Simulation summary

| crystal | symmetry | system | theory | remark | result |
|---|---|---|---|---|---|
| C4NbSi2W | P3m1, No. 156 | - | DFT (r2SCAN) | - | DOS within ~0.4 eV of E_F 0.338 states/eV per atom |
| Cl3Pu | P6_3/m, No. 176 | V_{Pu} (q = 0) center, periodic cell with 24 atoms | DFT (r2SCAN) | doubtful | DOS within ~0.4 eV of E_F 0.616 states/eV per atom; electron spin polarization in an energy window around E_F 100 % |
| AgGaV | P4/nmm, No. 129 | - | r²SCAN+SOC | - | DOS within ~0.4 eV of E_F 0.453 states/eV per atom |
| ZrCuGe | P4/nmm | Pt substituting for Cu, 1 in 8 | r²SCAN+rVV10 | - | DOS within ~0.4 eV of E_F 0.375 states/eV per atom |
| S8Ta2VW | P3m1, No. 156 | Sb_{S} center (site 6 of 8), site fraction 1/24 | HSE06+D3(BJ) | doubtful: the cells may be in different spin or electronic states, so their differences needn't come from the stated change | DOS within ~0.4 eV of E_F 0.332 states/eV per atom; electron spin polarization in an energy window around E_F -10.85 %; total spin magnetic moment of the cell 6.072 μ_B |
| LaScZn4 | F-43m, No. 216 | Zn_{Sc} (q = 0) center, periodic cell with 24 atoms | DFT (PBEsol) | - | DOS within ~0.4 eV of E_F 0.643 states/eV per atom |
| CGeHf3N | P-3m1, No. 164 | Si_{Ge} center, site fraction 1/6 | DFT (PBEsol) | - | DOS within ~0.4 eV of E_F 0.295 states/eV per atom |
| Al2PdPt8 | P-1, No. 2 | V_{Pt} (q = 0) center (site 4 of 4), periodic cell with 33 atoms | hybrid DFT (HSE06) | - | DOS within ~0.4 eV of E_F 0.504 states/eV per atom |
| C2GaNb4P | P-6m2, No. 187 | - | DFT (PBEsol) | - | DOS within ~0.4 eV of E_F 0.374 states/eV per atom |
| ScZrRuIr | Imm2 | - | hybrid DFT (HSE06) | - | DOS within ~0.4 eV of E_F 0.192 states/eV per atom |
| Ag3Pd4Te | I4/mmm, No. 139 | V_{Pd} (q = 0) center, periodic cell with 32 atoms | DFT (r2SCAN) | - | DOS within ~0.4 eV of E_F 0.415 states/eV per atom |
| Sc2Rh3Sn2 | R3m | Bi substituting for Sn (11-fold site), 1 in 8 | TM | - | DOS within ~0.4 eV of E_F 0.362 states/eV per atom |
| CaS2Y | C2/m, No. 12 | - | WC | - | DOS within ~0.4 eV of E_F 0.350 states/eV per atom |
| Co4NiSc5 | P4/mmm, No. 123 | - | DFT (PBEsol) | - | DOS within ~0.4 eV of E_F 0.573 states/eV per atom; electron spin polarization in an energy window around E_F 11.18 %; largest single-site spin moment (m_max) 0.494 μ_B |
| Ge2Si3C2 | Cm | neutral C-on-Ge antisite (site 1 of 4), 42-atom cell | r²SCAN+SOC | - | DOS within ~0.4 eV of E_F 0.111 states/eV per atom |
| AgAl2Co | P-3m1, No. 164 | - | DFT (r2SCAN) | - | DOS within ~0.4 eV of E_F 0.372 states/eV per atom; electron spin polarization in an energy window around E_F -22.13 %; largest single-site spin moment (m_max) 1.214 μ_B |
| BaBi2PdRh | P-1, No. 2 | - | OFR2 | - | DOS within ~0.4 eV of E_F 0.605 states/eV per atom |
| Ru2GeSi | Fm-3m | neutral Ge-on-Ru antisite, 32-atom cell | DFT (LDA) | - | DOS within ~0.4 eV of E_F 0.308 states/eV per atom |
| CHf8N5 | P1, No. 1 | - | r²SCAN+rVV10 | - | DOS within ~0.4 eV of E_F 0.447 states/eV per atom |
| CoHfSi | Pnma, No. 62 | Si_{Hf} (q = 0) center, periodic cell with 24 atoms | r²SCAN-L | - | DOS within ~0.4 eV of E_F 0.667 states/eV per atom |
| Al2O9Sr3Ta | P-3m1, No. 164 | Ca_{Sr} center (site 2 of 2), site fraction 1/9 | hybrid DFT (HSE06) | - | DOS within ~0.4 eV of E_F 0.290 states/eV per atom |
| Ni5Si | P-62m, No. 189 | Ag_{Ni} center (next to 9 Ni and 3 Si), site fraction 1/30 | DFT (PBEsol) | - | DOS within ~0.4 eV of E_F 1.267 states/eV per atom |
| Y3Ir2In4 | P-6 | - | r²SCAN+SOC | - | DOS within ~0.4 eV of E_F 0.532 states/eV per atom |
| Al2La6O | Fm-3m, No. 225 | V_{La} (q = 0) center, periodic cell with 36 atoms | DFT (r2SCAN) | - | DOS within ~0.4 eV of E_F 0.965 states/eV per atom |
| Hf6HgPb2 | P-62m | - | DFT (r2SCAN) | - | DOS within ~0.4 eV of E_F 0.647 states/eV per atom |
| Ca2Au2PSb | P3m1 | S substituting for Sb, 1 in 9 | SOGGA11 | - | DOS within ~0.4 eV of E_F 0.306 states/eV per atom |
| Au5Mg2Pd5 | C2/m, No. 12 | Pd_{Mg} (q = 0) center, periodic cell with 36 atoms | DFT (r2SCAN) | - | DOS within ~0.4 eV of E_F 0.394 states/eV per atom |
| ZnInSn | F-43m | Li substituting for Zn, 1 in 8 | r²SCAN+SOC | - | DOS within ~0.4 eV of E_F 0.382 states/eV per atom |
| HfZrTaTe6 | Cm | - | HISS | - | DOS within ~0.4 eV of E_F 0.334 states/eV per atom |
| Se4Sn2Te2Ti | C2/m, No. 12 | - | hybrid DFT (HSE06) | - | DOS within ~0.4 eV of E_F 0.358 states/eV per atom |
| AgAu2Sn | P4/mmm, No. 123 | Au_{Ag} (q = 0) center, periodic cell with 32 atoms | DFT (PBEsol) | - | DOS within ~0.4 eV of E_F 0.287 states/eV per atom |
| Co7Ge6Hf4 | Im-3m, No. 229 | La_{Hf} center, site fraction 1/8 | r²SCAN+rVV10 | - | DOS within ~0.4 eV of E_F 0.454 states/eV per atom |